Calculated properties

formula; system; theory; Fermi level above E_V at which the stable charge state changes between 0 and -1, for a hydrostatic volume change of -1.5% [eV]; Fermi level above E_V at which the stable charge state changes between 0 and -1, for a hydrostatic volume change of +1.5% [eV]; (0/-1) transition level above the valence band maximum under -2% biaxial (001) in-plane strain, for the lowest-energy orientation [eV]; (0/-1) transition level above the valence band maximum under +2% biaxial (001) in-plane strain, for the lowest-energy orientation [eV]; ε(0/-1) − E_VBM for the lowest-energy orientation under [110] uniaxial stress at -1% strain [eV]; ε(0/-1) − E_VBM for the lowest-energy orientation under [110] uniaxial stress at +1% strain [eV]
diamond cubic Si; In_Si–In_Si, in its lowest form at each charge; HSE06 hybrid DFT; 0.804; 0.814; 0.742; 0.671; 0.763; 0.792